DFT results

4H-CSi [P6<sub>3</sub>mc, #186], interstitial Al atom, 4H polytype, charge state +1; HSE06 (remark: from a small supercell, whose images affect the defect strongly); d(Al–Si) for the 6th nearest Si atom: 2.49 Å; Al–Si stretching force constant for the 6th nearest Si atom: 6.6 eV/Å²